First-principles data

1. MgTiO3 [P-1], (100) surface, 10.0 Å film: PBEsol+U (remark: doubtful: it includes the strain energy of another functional's geometry) surface energy γ 0.9 J m⁻²
2. (0 0 1)-oriented VAlF<sub>5</sub> surface [Immm], 11.3 Å film: PBEsol+U (remark: doubtful: it includes the strain energy of another functional's geometry) surface energy γ 1.0 J m⁻²
3. (0 1 0)-oriented Sr<sub>3</sub>As<sub>2</sub> surface [Immm], 6.0 Å film: PET-OMAD-S (machine-learned potential) surface energy γ 0.4 J m⁻²
4. RbLiPdF6 [P312], (11-20) surface, 10.5 Å film: DFT (PBEsol) surface energy γ 0.8 J m⁻²